Relaxed structures from a DFT study of Ni on P's site in free-standing monolayer phosphorene

They can include metastable forms and reference structures, such as a clean host or a free molecule. Learned potentials proposed many of the starting structures, and made any amorphous part.

A slab (NiP143, charge +2, net moment 1 μB), relaxed in r2SCAN+rVV10:
144
Lattice="19.7268 0 0 0 27.5215 0 0 0 18" pbc="T T F"
P 19.592 26.784 7.49
P 14.821 2.744 7.723
P 18.078 2.809 7.662
P 11.527 2.722 7.831
P 13.164 4.198 7.826
P 16.433 4.264 7.757
P 16.42 26.856 7.779
P 8.247 2.724 7.907
P 0.091 4.144 7.853
P 6.607 4.194 7.932
P 9.884 4.192 7.885
P 18.006 25.338 7.926
P 13.129 26.991 7.869
P 4.991 2.702 8.014
P 3.311 4.125 7.971
P 1.659 7.294 8.027
P 4.94 7.308 8.02
P 8.239 7.336 7.992
P 11.529 7.339 7.972
P 14.812 7.336 7.977
P 18.105 7.316 8
P 6.579 8.783 8.048
P 9.882 8.801 8.031
P 13.172 8.806 8.035
P 16.466 8.784 8.045
P 14.726 25.473 7.978
P 11.461 25.554 8.013
P 9.843 27.045 7.971
P 1.676 2.623 8.097
P 0.025 8.767 8.064
P 3.292 8.77 8.072
P 1.647 11.877 8.127
P 4.93 11.882 8.118
P 8.221 11.893 8.109
P 11.513 11.895 8.108
P 14.801 11.889 8.116
P 18.089 11.883 8.128
P 0.005 13.345 8.13
P 3.286 13.349 8.13
P 6.571 13.35 8.125
P 9.865 13.356 8.121
P 13.159 13.359 8.122
P 16.447 13.35 8.126
P 1.637 16.477 8.137
P 4.919 16.478 8.139
P 8.204 16.484 8.139
P 11.496 16.48 8.135
P 14.789 16.481 8.132
P 18.076 16.48 8.134
P 3.277 17.948 8.146
P 6.558 17.948 8.145
P 9.849 17.944 8.146
P 13.142 17.946 8.141
P 16.434 17.948 8.138
P 19.72 17.945 8.14
P 9.838 22.518 8.149
P 8.175 25.61 8.091
P 6.543 27.085 8.083
P 11.479 21.047 8.155
P 1.631 21.082 8.164
P 4.892 21.105 8.166
P 8.183 21.072 8.16
P 14.779 21.061 8.152
P 18.078 21.103 8.154
P 13.121 22.512 8.15
P 16.413 22.536 8.187
P 0.005 22.566 8.188
P 3.246 22.581 8.184
P 6.549 22.551 8.172
P 4.875 25.633 8.172
P 3.332 27.218 8.211
P 1.468 26.251 8.811
Ni 0.188 0.441 9.324
P 18.188 1.69 9.551
P 16.494 0.381 9.803
P 14.871 1.856 9.789
P 13.213 0.427 9.903
P 11.582 1.898 9.922
P 13.179 4.945 9.95
P 16.451 4.917 9.904
P 9.933 0.45 10.018
P 8.309 1.918 10.012
P -0.001 4.897 9.966
P 6.619 4.993 10.035
P 9.898 4.978 9.994
P 11.55 6.425 10.028
P 14.825 6.4 10.027
P 6.652 0.489 10.14
P 5.078 2.02 10.147
P 3.317 4.942 10.058
P 1.639 6.373 10.092
P 4.95 6.431 10.09
P 18.094 6.367 10.053
P 8.263 6.45 10.058
P 9.878 9.566 10.148
P 14.748 24.858 10.14
P 18.061 24.866 10.122
P 1.629 1.858 10.206
P 0.009 9.552 10.172
P 3.296 9.552 10.179
P 6.585 9.56 10.16
P 13.161 9.561 10.152
P 16.447 9.555 10.158
P 1.651 11.023 10.208
P 4.938 11.025 10.198
P 8.229 11.025 10.185
P 11.519 11.034 10.186
P 14.806 11.027 10.193
P 18.092 11.019 10.205
P 3.282 14.17 10.225
P 6.569 14.172 10.22
P 9.86 14.176 10.217
P 13.151 14.176 10.219
P 16.437 14.177 10.221
P 19.724 14.174 10.224
P 1.64 15.642 10.226
P 4.925 15.64 10.227
P 8.212 15.637 10.225
P 11.504 15.642 10.222
P 14.794 15.645 10.22
P 18.081 15.642 10.221
P 3.272 18.766 10.241
P 6.548 18.776 10.238
P 9.84 18.764 10.242
P 13.137 18.758 10.237
P 16.43 18.772 10.232
P 19.712 18.769 10.233
P 1.629 20.237 10.248
P 4.905 20.244 10.249
P 8.198 20.233 10.248
P 11.489 20.226 10.25
P 14.779 20.231 10.245
P 18.073 20.237 10.239
P 9.845 23.382 10.227
P 13.118 23.375 10.224
P 8.205 24.851 10.209
P 11.484 24.851 10.154
P 3.43 0.594 10.263
P 3.266 23.377 10.282
P 6.557 23.386 10.262
P 16.401 23.402 10.259
P 19.674 23.365 10.284
P 4.908 24.856 10.279
P 1.6 24.803 10.51

A slab (NiP143, charge +2, net moment 1 μB), relaxed in r2SCAN+rVV10:
144
Lattice="19.7268 0 0 0 27.5215 0 0 0 18" pbc="T T F"
P 0.002 26.99 7.76
P 1.637 2.716 7.896
P 18.089 2.715 7.9
P -0.001 4.194 7.894
P 3.281 27.055 7.928
P 16.449 27.059 7.931
P 4.928 2.686 8.001
P 8.219 2.689 8.042
P 11.508 2.689 8.043
P 14.799 2.687 7.998
P 3.3 4.171 7.992
P 6.577 4.157 8.041
P 13.149 4.157 8.04
P 16.427 4.171 7.991
P 1.647 25.585 8.033
P 4.946 25.6 8.04
P 14.784 25.603 8.039
P 18.082 25.588 8.034
P 6.571 27.092 8.03
P 13.157 27.093 8.029
P 9.863 4.156 8.054
P 1.645 7.287 8.071
P 4.926 7.279 8.083
P 8.217 7.278 8.086
P 11.509 7.279 8.085
P 14.801 7.279 8.08
P 18.082 7.287 8.07
P 6.573 8.744 8.095
P 9.863 8.74 8.094
P 13.153 8.744 8.092
P 0.001 8.751 8.092
P 3.288 8.754 8.095
P 16.44 8.754 8.092
P 1.644 11.872 8.112
P 4.93 11.873 8.108
P 8.218 11.876 8.103
P 11.509 11.877 8.102
P 14.798 11.873 8.105
P 18.084 11.872 8.11
P 0.001 13.34 8.107
P 3.287 13.342 8.107
P 6.573 13.341 8.104
P 9.863 13.339 8.102
P 13.154 13.341 8.102
P 16.441 13.342 8.104
P 1.645 16.481 8.098
P 4.93 16.481 8.101
P 8.218 16.487 8.103
P 11.51 16.487 8.103
P 14.798 16.481 8.099
P 18.084 16.48 8.096
P 0.001 17.948 8.105
P 9.864 17.95 8.11
P 3.287 17.951 8.106
P 6.572 17.952 8.106
P 13.156 17.951 8.104
P 16.441 17.951 8.104
P 1.644 21.101 8.112
P 4.92 21.096 8.122
P 8.215 21.076 8.118
P 11.514 21.077 8.117
P 14.808 21.097 8.119
P 18.085 21.1 8.111
P 6.576 22.549 8.119
P 9.864 22.535 8.11
P 13.152 22.549 8.116
P 8.223 25.634 8.065
P 11.505 25.634 8.065
P 9.864 27.102 8.052
P 0.001 22.562 8.158
P 3.28 22.571 8.157
P 16.449 22.571 8.154
Ni 0 0.389 9.736
P 3.216 0.396 10.007
P 16.511 0.397 10.012
P 1.569 1.865 9.958
P 18.159 1.867 9.965
P 0 4.919 10.022
P 6.548 0.4 10.118
P 9.864 0.408 10.144
P 13.18 0.401 10.117
P 4.89 1.861 10.094
P 8.205 1.869 10.137
P 11.522 1.869 10.137
P 14.836 1.863 10.091
P 3.281 4.936 10.105
P 16.446 4.937 10.104
P 6.568 4.958 10.143
P 13.159 4.959 10.142
P 1.631 6.395 10.141
P 18.095 6.395 10.139
P 9.864 4.965 10.153
P 4.917 6.418 10.16
P 8.214 6.425 10.168
P 11.514 6.426 10.166
P 14.81 6.419 10.157
P 0 9.567 10.188
P 3.287 9.567 10.192
P 6.574 9.568 10.189
P 9.864 9.571 10.187
P 13.154 9.568 10.187
P 16.44 9.567 10.189
P 1.643 11.038 10.199
P 4.931 11.038 10.197
P 8.219 11.034 10.191
P 11.51 11.034 10.189
P 14.797 11.038 10.194
P 18.084 11.038 10.198
P 0 14.18 10.195
P 3.287 14.179 10.195
P 6.574 14.179 10.192
P 9.864 14.182 10.189
P 13.154 14.179 10.191
P 16.441 14.178 10.193
P 1.644 15.648 10.186
P 4.931 15.648 10.19
P 8.219 15.645 10.191
P 11.51 15.645 10.191
P 14.797 15.648 10.188
P 18.084 15.648 10.185
P 0 18.779 10.196
P 3.286 18.776 10.198
P 6.571 18.778 10.199
P 9.865 18.779 10.202
P 13.158 18.778 10.197
P 16.442 18.777 10.196
P 1.643 20.245 10.199
P 4.927 20.248 10.208
P 8.217 20.242 10.207
P 11.511 20.242 10.205
P 14.801 20.249 10.205
P 18.085 20.245 10.197
P 0.001 23.398 10.24
P 3.285 23.408 10.24
P 6.572 23.393 10.204
P 9.865 23.382 10.195
P 13.157 23.393 10.202
P 16.443 23.409 10.238
P 1.628 24.877 10.178
P 4.935 24.874 10.17
P 8.223 24.85 10.174
P 11.506 24.851 10.173
P 14.794 24.875 10.168
P 18.101 24.878 10.179

A slab (NiP143, charge +1), relaxed in r2SCAN+rVV10:
144
Lattice="19.7268 0 0 0 27.5215 0 0 0 18" pbc="T T F"
P 0.001 26.979 7.746
P 1.641 2.714 7.896
P 18.089 2.715 7.89
P 0.002 4.19 7.887
P 3.284 27.053 7.935
P 16.445 27.052 7.927
P 4.932 2.684 8
P 8.221 2.682 8.043
P 11.506 2.682 8.04
P 14.796 2.685 7.99
P 3.305 4.168 7.984
P 6.581 4.156 8.034
P 9.863 4.157 8.045
P 13.146 4.156 8.028
P 16.425 4.169 7.977
P 1.65 25.583 8.036
P 14.778 25.599 8.045
P 18.079 25.58 8.03
P 6.574 27.093 8.041
P 13.152 27.093 8.034
P 1.648 7.292 8.069
P 4.93 7.284 8.083
P 8.219 7.281 8.084
P 11.507 7.282 8.079
P 14.798 7.284 8.074
P 18.082 7.292 8.064
P 0.002 8.754 8.093
P 3.291 8.757 8.1
P 6.576 8.752 8.102
P 9.863 8.753 8.098
P 13.151 8.752 8.093
P 16.439 8.757 8.092
P 1.646 11.878 8.131
P 4.934 11.877 8.133
P 8.22 11.877 8.129
P 11.507 11.877 8.124
P 14.794 11.878 8.123
P 18.084 11.878 8.126
P 0.002 13.344 8.129
P 3.29 13.345 8.134
P 6.576 13.347 8.135
P 9.863 13.348 8.131
P 13.151 13.347 8.127
P 16.439 13.345 8.126
P 1.646 16.482 8.125
P 4.933 16.481 8.132
P 8.219 16.483 8.135
P 11.507 16.483 8.131
P 14.794 16.481 8.123
P 18.083 16.482 8.12
P 0.002 17.947 8.128
P 3.29 17.95 8.133
P 6.575 17.954 8.136
P 9.863 17.954 8.138
P 13.152 17.954 8.129
P 16.439 17.95 8.126
P 1.645 21.103 8.13
P 4.923 21.096 8.143
P 8.216 21.071 8.141
P 11.51 21.071 8.137
P 14.804 21.096 8.135
P 18.084 21.103 8.126
P 9.863 22.538 8.13
P 13.147 22.55 8.134
P 6.579 22.55 8.141
P 4.949 25.6 8.054
P 8.225 25.629 8.081
P 11.501 25.629 8.077
P 9.863 27.106 8.064
P 0.002 22.563 8.169
P 3.283 22.57 8.175
P 16.446 22.57 8.168
Ni 0.001 0.391 9.715
P 3.218 0.4 10.012
P 16.51 0.398 10.004
P 1.566 1.865 9.959
P 18.161 1.864 9.953
P -0.001 4.919 10.012
P 6.551 0.404 10.125
P 13.179 0.404 10.118
P 4.893 1.867 10.094
P 8.207 1.878 10.14
P 11.523 1.878 10.137
P 14.837 1.867 10.083
P 3.283 4.935 10.095
P 16.444 4.936 10.088
P 6.572 4.954 10.135
P 9.865 4.96 10.143
P 13.157 4.955 10.128
P 1.632 6.391 10.134
P 14.808 6.416 10.146
P 18.094 6.392 10.129
P 9.865 0.409 10.152
P 4.92 6.415 10.155
P 8.217 6.428 10.162
P 11.513 6.428 10.157
P -0.001 9.562 10.19
P 3.288 9.562 10.198
P 6.576 9.56 10.2
P 9.865 9.56 10.195
P 13.153 9.56 10.191
P 16.439 9.562 10.19
P 1.643 11.031 10.212
P 4.933 11.032 10.215
P 8.221 11.032 10.211
P 11.509 11.032 10.207
P 14.795 11.032 10.206
P 18.083 11.031 10.207
P 0 14.181 10.217
P 3.288 14.18 10.222
P 6.576 14.178 10.223
P 9.865 14.179 10.22
P 13.153 14.178 10.216
P 16.439 14.18 10.214
P 1.644 15.648 10.211
P 4.932 15.649 10.219
P 8.22 15.65 10.222
P 11.509 15.65 10.218
P 14.796 15.649 10.211
P 18.083 15.648 10.207
P 0 18.784 10.216
P 3.286 18.782 10.222
P 6.572 18.78 10.226
P 9.865 18.777 10.23
P 13.157 18.78 10.219
P 16.441 18.782 10.215
P 1.642 20.248 10.217
P 8.219 20.249 10.231
P 11.51 20.249 10.227
P 18.084 20.248 10.212
P 4.928 20.253 10.23
P 14.8 20.253 10.221
P -0.001 23.407 10.247
P 6.574 23.394 10.223
P 9.865 23.381 10.214
P 13.155 23.393 10.216
P 16.442 23.415 10.247
P 1.627 24.885 10.183
P 4.937 24.878 10.184
P 8.224 24.857 10.191
P 11.505 24.857 10.187
P 14.791 24.878 10.176
P 18.098 24.884 10.177
P 3.284 23.416 10.254

A slab (NiP143, charge +1), relaxed in r2SCAN+rVV10:
144
Lattice="19.7268 0 0 0 27.5215 0 0 0 18" pbc="T T F"
P 19.592 26.792 7.496
P 14.821 2.744 7.729
P 18.08 2.795 7.678
P 11.526 2.719 7.834
P 13.163 4.197 7.831
P 16.438 4.257 7.767
P 16.42 26.861 7.778
P 8.25 2.715 7.911
P 0.09 4.137 7.865
P 6.612 4.194 7.928
P 9.884 4.193 7.887
P 18.008 25.34 7.917
P 13.126 26.991 7.865
P 4.999 2.696 8.022
P 3.319 4.119 7.968
P 1.661 7.294 8.034
P 4.944 7.309 8.022
P 8.242 7.336 7.995
P 11.528 7.34 7.98
P 14.812 7.336 7.989
P 18.105 7.314 8.01
P 9.883 8.81 8.043
P 14.727 25.478 7.97
P 11.457 25.551 8.006
P 9.842 27.05 7.969
P 1.679 2.623 8.11
P 0.025 8.765 8.075
P 3.295 8.768 8.081
P 6.582 8.789 8.059
P 13.173 8.806 8.051
P 16.467 8.782 8.06
P 1.649 11.876 8.141
P 4.935 11.878 8.133
P 8.223 11.886 8.126
P 11.513 11.892 8.129
P 14.8 11.888 8.136
P 18.089 11.881 8.143
P 0.006 13.342 8.144
P 3.289 13.345 8.142
P 16.447 13.347 8.144
P 6.575 13.351 8.14
P 9.865 13.358 8.14
P 13.158 13.357 8.144
P 1.638 16.473 8.142
P 4.923 16.472 8.143
P 8.205 16.474 8.146
P 11.495 16.472 8.145
P 14.789 16.476 8.144
P 18.076 16.475 8.142
P 3.28 17.943 8.145
P 6.561 17.946 8.145
P 9.849 17.942 8.148
P 13.14 17.94 8.147
P 16.433 17.942 8.143
P 19.721 17.94 8.142
P 11.478 21.042 8.149
P 14.778 21.059 8.148
P 18.079 21.101 8.148
P 9.838 22.518 8.139
P 13.12 22.509 8.144
P 8.176 25.605 8.086
P 6.545 27.09 8.085
P 1.633 21.082 8.156
P 4.896 21.101 8.158
P 8.184 21.063 8.15
P 16.412 22.533 8.178
P 0.006 22.565 8.178
P 3.25 22.578 8.175
P 6.552 22.551 8.162
P 4.873 25.639 8.174
P 3.335 27.225 8.227
P 1.469 26.257 8.815
Ni 0.19 0.446 9.328
P 18.187 1.701 9.583
P 16.495 0.377 9.8
P 14.87 1.846 9.79
P 13.209 0.421 9.899
P 11.581 1.895 9.923
P 16.451 4.912 9.913
P 9.932 0.442 10.016
P 8.31 1.92 10.016
P 0 4.893 9.975
P 13.176 4.942 9.954
P 6.624 4.987 10.031
P 9.897 4.973 9.997
P 11.548 6.425 10.033
P 14.824 6.393 10.035
P 6.655 0.481 10.143
P 3.321 4.936 10.052
P 1.643 6.365 10.095
P 4.954 6.426 10.09
P 18.094 6.364 10.059
P 8.264 6.454 10.058
P 11.481 24.851 10.146
P 14.747 24.856 10.13
P 18.062 24.867 10.111
P 1.63 1.856 10.215
P 5.087 2.023 10.153
P 0.011 9.548 10.182
P 3.3 9.548 10.187
P 6.589 9.553 10.171
P 9.877 9.558 10.162
P 13.159 9.557 10.168
P 16.449 9.551 10.172
P 1.654 11.017 10.219
P 4.942 11.022 10.211
P 8.23 11.027 10.202
P 11.517 11.032 10.205
P 14.807 11.022 10.21
P 18.094 11.015 10.218
P 0 14.176 10.234
P 3.286 14.172 10.233
P 6.571 14.17 10.234
P 9.858 14.175 10.235
P 13.15 14.179 10.237
P 16.439 14.179 10.236
P 1.643 15.642 10.231
P 4.928 15.642 10.232
P 8.212 15.644 10.235
P 11.502 15.646 10.234
P 14.795 15.646 10.233
P 18.083 15.643 10.23
P 3.275 18.768 10.236
P 6.551 18.774 10.235
P 9.839 18.762 10.24
P 13.137 18.762 10.238
P 16.431 18.775 10.232
P 19.714 18.772 10.23
P 1.632 20.238 10.24
P 4.908 20.247 10.24
P 8.199 20.24 10.241
P 11.488 20.229 10.245
P 14.779 20.233 10.241
P 18.074 20.241 10.233
P 9.845 23.374 10.217
P 13.117 23.374 10.214
P 16.401 23.403 10.247
P 8.206 24.852 10.203
P 3.436 0.599 10.28
P 3.267 23.375 10.272
P 6.562 23.378 10.251
P 19.675 23.367 10.273
P 4.912 24.85 10.276
P 1.602 24.8 10.504

A slab (NiP143, charge +1, net moment 2 μB), relaxed in r2SCAN+rVV10:
144
Lattice="19.7268 0 0 0 27.5215 0 0 0 18" pbc="T T F"
P 19.571 26.853 7.531
P 14.834 2.741 7.839
P 18.088 2.756 7.813
P 16.412 26.913 7.793
P 11.532 2.732 7.911
P 13.178 4.193 7.924
P 16.457 4.243 7.889
P 17.992 25.372 7.883
P 14.721 25.508 7.925
P 13.121 27.023 7.882
P 8.246 2.733 7.973
P 0.073 4.138 7.973
P 6.606 4.204 8.006
P 9.888 4.197 7.961
P 8.239 7.319 8.027
P 11.53 7.321 8.011
P 14.815 7.31 8.015
P 18.105 7.289 8.037
P 9.883 8.783 8.036
P 13.176 8.783 8.037
P 16.467 8.766 8.047
P 11.457 25.581 7.983
P 9.835 27.067 7.979
P 4.985 2.717 8.082
P 3.307 4.143 8.051
P 1.659 7.274 8.063
P 4.943 7.294 8.051
P 0.023 8.75 8.064
P 3.292 8.754 8.072
P 6.582 8.771 8.051
P 1.646 11.876 8.081
P 4.93 11.88 8.076
P 8.221 11.89 8.069
P 11.513 11.895 8.068
P 14.803 11.888 8.069
P 18.089 11.88 8.077
P 0.005 13.348 8.083
P 3.286 13.349 8.083
P 6.571 13.35 8.079
P 9.864 13.355 8.075
P 13.16 13.357 8.076
P 16.448 13.353 8.079
P 1.634 16.475 8.091
P 4.918 16.475 8.092
P 8.203 16.481 8.093
P 11.496 16.48 8.093
P 14.788 16.479 8.091
P 18.075 16.477 8.089
P 3.275 17.946 8.099
P 6.557 17.947 8.097
P 9.848 17.943 8.103
P 13.141 17.945 8.102
P 16.433 17.948 8.094
P 19.718 17.946 8.097
P 11.476 21.037 8.104
P 14.778 21.039 8.106
P 1.629 21.078 8.109
P 4.892 21.1 8.113
P 8.179 21.063 8.108
P 18.078 21.089 8.098
P 6.548 22.548 8.121
P 9.836 22.509 8.092
P 13.123 22.495 8.081
P 16.408 22.522 8.109
P 0.003 22.562 8.128
P 3.245 22.577 8.133
P 8.169 25.626 8.07
P 6.536 27.102 8.094
P 1.678 2.638 8.173
P 4.871 25.645 8.156
P 3.325 27.228 8.225
P 1.464 26.246 8.797
Ni 0.177 0.41 9.418
P 16.493 0.331 9.841
P 18.178 1.698 9.752
P 13.202 0.399 9.939
P 14.874 1.816 9.889
P 9.925 0.427 10.043
P 11.577 1.873 9.987
P 16.454 4.941 10.02
P 13.181 4.968 10.037
P 8.305 1.901 10.065
P 0 4.926 10.072
P 3.319 4.971 10.131
P 6.618 5.011 10.103
P 9.897 4.995 10.065
P 1.642 6.407 10.142
P 11.548 6.444 10.082
P 14.825 6.429 10.084
P 18.095 6.409 10.109
P 4.954 6.459 10.135
P 8.262 6.471 10.106
P 6.586 9.58 10.148
P 9.878 9.586 10.137
P 13.164 9.582 10.139
P 16.45 9.571 10.145
P 11.485 24.833 10.107
P 14.75 24.85 10.076
P 18.055 24.864 10.068
P 6.648 0.468 10.164
P 5.075 1.999 10.201
P 0.008 9.569 10.157
P 3.296 9.572 10.165
P 1.65 11.041 10.169
P 4.938 11.045 10.163
P 8.229 11.047 10.153
P 14.81 11.045 10.154
P 18.093 11.041 10.163
P 11.521 11.051 10.152
P 3.282 14.17 10.176
P 6.568 14.171 10.172
P 9.858 14.175 10.168
P 13.151 14.176 10.17
P 16.439 14.173 10.173
P 19.723 14.172 10.176
P 1.639 15.641 10.178
P 4.924 15.64 10.179
P 8.21 15.638 10.179
P 11.503 15.639 10.178
P 14.795 15.643 10.177
P 18.081 15.643 10.177
P 3.27 18.766 10.192
P 6.546 18.774 10.189
P 9.838 18.763 10.197
P 13.134 18.757 10.198
P 16.432 18.77 10.186
P 19.711 18.77 10.188
P 1.628 20.237 10.194
P 4.904 20.244 10.196
P 8.195 20.233 10.196
P 11.487 20.224 10.199
P 14.778 20.229 10.199
P 18.072 20.243 10.185
P 3.264 23.357 10.236
P 6.556 23.368 10.215
P 9.845 23.367 10.172
P 13.124 23.366 10.153
P 16.398 23.389 10.184
P 19.66 23.351 10.226
P 4.905 24.837 10.249
P 8.204 24.835 10.174
P 3.429 0.567 10.29
P 1.642 1.834 10.265
P 1.593 24.776 10.469

A slab (NiP143, net moment 1 μB), relaxed in r2SCAN+rVV10:
144
Lattice="19.7268 0 0 0 27.5215 0 0 0 18" pbc="T T F"
P 19.567 26.842 7.526
P 14.827 2.74 7.835
P 18.085 2.763 7.808
P 16.407 26.907 7.799
P 11.527 2.725 7.917
P 13.17 4.195 7.922
P 16.45 4.245 7.883
P 17.988 25.364 7.89
P 14.716 25.505 7.944
P 13.116 27.023 7.894
P 8.246 2.724 7.986
P 0.076 4.134 7.98
P 6.607 4.201 8.013
P 9.884 4.197 7.967
P 8.238 7.322 8.037
P 11.526 7.324 8.019
P 14.809 7.316 8.024
P 18.102 7.294 8.048
P 11.453 25.575 8.001
P 9.835 27.07 7.997
P 4.989 2.71 8.099
P 3.307 4.132 8.059
P 1.658 7.278 8.076
P 4.943 7.298 8.064
P 0.022 8.753 8.083
P 3.291 8.756 8.093
P 6.581 8.778 8.072
P 9.88 8.794 8.055
P 13.171 8.791 8.057
P 16.463 8.77 8.064
P 1.645 11.879 8.112
P 4.93 11.881 8.109
P 8.22 11.888 8.101
P 11.51 11.894 8.099
P 14.798 11.89 8.1
P 18.086 11.883 8.108
P 0.003 13.349 8.116
P 3.285 13.349 8.117
P 6.571 13.353 8.114
P 9.862 13.361 8.11
P 13.155 13.361 8.11
P 16.444 13.354 8.112
P 1.633 16.476 8.121
P 4.917 16.474 8.122
P 8.201 16.476 8.123
P 11.492 16.475 8.121
P 14.785 16.477 8.119
P 18.073 16.476 8.118
P 3.275 17.945 8.127
P 6.557 17.947 8.124
P 9.846 17.944 8.128
P 13.137 17.944 8.127
P 16.429 17.946 8.121
P 19.716 17.944 8.124
P 11.472 21.031 8.124
P 14.774 21.039 8.126
P 1.629 21.079 8.132
P 4.891 21.1 8.136
P 8.178 21.059 8.129
P 18.076 21.091 8.119
P 6.548 22.549 8.141
P 9.834 22.511 8.111
P 13.118 22.495 8.1
P 16.404 22.522 8.129
P 0.002 22.562 8.146
P 8.172 25.622 8.09
P 6.541 27.104 8.11
P 1.674 2.628 8.196
P 3.245 22.577 8.153
P 4.874 25.647 8.173
P 3.331 27.23 8.24
P 1.464 26.249 8.793
Ni 0.188 0.423 9.393
P 18.182 1.695 9.739
P 16.492 0.336 9.841
P 13.201 0.401 9.947
P 14.873 1.821 9.884
P 11.577 1.881 9.995
P 16.449 4.938 10.015
P 13.176 4.963 10.036
P 9.927 0.426 10.058
P 8.305 1.905 10.08
P 19.722 4.923 10.077
P 3.319 4.966 10.135
P 6.619 5.007 10.108
P 9.896 4.99 10.069
P 11.546 6.445 10.085
P 14.82 6.425 10.087
P 18.09 6.403 10.113
P 4.953 6.454 10.143
P 8.262 6.473 10.112
P 11.482 24.836 10.126
P 14.744 24.851 10.095
P 18.051 24.868 10.077
P 6.65 0.465 10.179
P 5.076 1.998 10.218
P 1.641 6.4 10.151
P 0.006 9.565 10.178
P 3.295 9.567 10.186
P 6.585 9.573 10.171
P 9.876 9.578 10.16
P 13.159 9.575 10.16
P 16.446 9.567 10.165
P 1.648 11.035 10.196
P 4.937 11.04 10.192
P 8.228 11.045 10.182
P 14.806 11.041 10.18
P 18.09 11.035 10.189
P 11.517 11.05 10.18
P 3.281 14.172 10.208
P 6.568 14.171 10.206
P 9.856 14.174 10.203
P 13.148 14.177 10.203
P 16.435 14.175 10.204
P 19.721 14.174 10.206
P 1.637 15.643 10.207
P 4.924 15.642 10.209
P 8.209 15.643 10.209
P 11.5 15.645 10.207
P 14.792 15.646 10.206
P 18.078 15.644 10.205
P 3.269 18.77 10.217
P 6.546 18.775 10.213
P 9.836 18.761 10.22
P 13.131 18.757 10.22
P 16.429 18.774 10.209
P 19.709 18.774 10.212
P 1.626 20.24 10.216
P 4.904 20.247 10.218
P 8.195 20.238 10.218
P 11.484 20.228 10.22
P 14.773 20.232 10.219
P 18.07 20.246 10.206
P 6.558 23.367 10.232
P 9.844 23.362 10.189
P 13.12 23.363 10.17
P 16.396 23.393 10.2
P 19.661 23.362 10.239
P 8.205 24.838 10.194
P 3.431 0.566 10.308
P 1.639 1.829 10.289
P 3.261 23.367 10.252
P 4.908 24.84 10.265
P 1.591 24.79 10.474

A slab (NiP143, net moment 1 μB), relaxed in r2SCAN+rVV10:
144
Lattice="19.7268 0 0 0 27.5215 0 0 0 18" pbc="T T F"
P 1.673 2.669 7.934
P 4.948 2.715 7.875
P 8.226 2.731 7.86
P 11.504 2.732 7.861
P 14.782 2.716 7.879
P 18.055 2.67 7.94
P 0.001 4.106 7.918
P 3.29 4.175 7.908
P 6.58 4.197 7.897
P 9.865 4.206 7.889
P 13.15 4.198 7.898
P 16.438 4.177 7.909
P 1.649 25.639 7.907
P 4.948 25.594 7.907
P 8.229 25.594 7.902
P 11.506 25.595 7.904
P 14.788 25.599 7.913
P 18.085 25.646 7.916
P 0.006 27.094 7.854
P 3.312 27.079 7.869
P 6.59 27.068 7.864
P 9.867 27.068 7.864
P 13.144 27.071 7.869
P 16.422 27.086 7.881
P 1.643 7.276 8.009
P 4.93 7.298 7.989
P 8.22 7.315 7.971
P 11.51 7.315 7.971
P 14.8 7.298 7.989
P 18.087 7.276 8.01
P 0.002 8.742 8.031
P 3.278 8.754 8.024
P 6.568 8.776 8.007
P 9.865 8.785 7.999
P 13.162 8.777 8.008
P 16.452 8.755 8.025
P 4.93 11.88 8.046
P 8.22 11.886 8.039
P 11.511 11.885 8.039
P 14.801 11.88 8.047
P 6.573 13.352 8.049
P 9.866 13.354 8.045
P 13.158 13.352 8.049
P 4.929 16.473 8.049
P 8.219 16.472 8.046
P 11.514 16.473 8.046
P 3.287 17.945 8.049
P 6.574 17.942 8.043
P 9.866 17.94 8.042
P 13.159 17.943 8.044
P 8.217 21.036 8.013
P 11.518 21.037 8.014
P 1.641 21.094 8.033
P 4.917 21.07 8.03
P 14.817 21.073 8.033
P 18.091 21.094 8.035
P 6.58 22.515 7.997
P 9.867 22.5 7.983
P 13.154 22.518 7.999
P 3.285 22.556 8.043
P 16.449 22.559 8.047
P 1.644 11.877 8.054
P 18.087 11.877 8.054
P 0.002 13.345 8.059
P 3.285 13.348 8.055
P 16.446 13.348 8.056
P 1.644 16.477 8.052
P 14.803 16.474 8.05
P 18.087 16.477 8.053
P 0.002 17.946 8.053
P 16.445 17.946 8.05
P 0.003 22.565 8.052
Ni -0.002 0.402 9.848
P 6.609 0.404 9.937
P 9.865 0.408 9.938
P 13.121 0.407 9.943
P 8.235 1.876 9.936
P 11.493 1.877 9.938
P 3.349 0.393 9.964
P 16.382 0.401 9.976
P 1.669 1.767 9.977
P 18.06 1.778 9.986
P 4.979 1.865 9.951
P 14.749 1.87 9.956
P 0.002 4.904 10.012
P 3.302 4.935 10.016
P 16.427 4.936 10.017
P 6.586 4.968 10.008
P 9.865 4.977 9.999
P 13.143 4.969 10.009
P 8.222 6.445 10.04
P 11.507 6.446 10.04
P 8.231 24.838 10.019
P 11.502 24.839 10.021
P 1.643 24.912 10.033
P 4.957 24.865 10.033
P 14.777 24.867 10.038
P 18.093 24.913 10.039
P 1.641 6.384 10.075
P 4.932 6.424 10.058
P 14.797 6.426 10.059
P 18.09 6.384 10.076
P 0.002 9.56 10.124
P 3.289 9.562 10.12
P 6.578 9.569 10.107
P 9.865 9.572 10.101
P 13.152 9.569 10.108
P 16.441 9.563 10.121
P 1.644 11.031 10.136
P 4.931 11.036 10.128
P 8.22 11.043 10.121
P 11.51 11.043 10.121
P 14.799 11.037 10.129
P 18.086 11.031 10.137
P 0.002 14.178 10.146
P 3.289 14.177 10.143
P 6.576 14.177 10.138
P 9.866 14.178 10.134
P 13.155 14.177 10.139
P 16.443 14.177 10.144
P 1.646 15.648 10.141
P 4.932 15.648 10.138
P 8.221 15.648 10.135
P 11.511 15.648 10.135
P 14.799 15.648 10.139
P 18.086 15.648 10.141
P 0.003 18.792 10.136
P 3.286 18.787 10.133
P 6.574 18.778 10.128
P 9.867 18.773 10.127
P 13.159 18.779 10.129
P 16.446 18.787 10.134
P 8.222 20.245 10.113
P 11.511 20.245 10.114
P 1.646 20.26 10.122
P 4.933 20.254 10.123
P 14.8 20.255 10.125
P 18.087 20.26 10.123
P 0.004 23.44 10.117
P 3.289 23.423 10.115
P 6.583 23.376 10.069
P 9.867 23.363 10.056
P 13.15 23.377 10.072
P 16.445 23.425 10.119
